{"compound": "β-Ga2O3:Ce (C2/m, [Ce] = 9.5×10²⁰ cm⁻³, on 2.5% of Ga sites)", "system": "r2SCAN cell dimensions of the dopant-free crystal, periodic neutral dopants on 6-coordinate sites with O ligands, spin-orbit effects excluded", "method": "TASK on r2SCAN geometries", "remark": "not checked against measurements; dopant states pin the Fermi level, so the carrier count is an estimate; the valence band edge is ill-defined", "mean energy of the second-lowest majority-spin Ce f level in the conduction band (above the valence band edge) [eV]": 5.75, "bottom of the second-lowest majority-spin Ce f level in the conduction band (above the valence band edge) [eV]": 5.54, "top of the second-lowest majority-spin Ce f level in the conduction band (above the valence band edge) [eV]": 5.94, "filling of the second-lowest majority-spin Ce f level in the conduction band [%]": 0.0, "share on Ce of the second-lowest majority-spin Ce f level in the conduction band [%]": 91}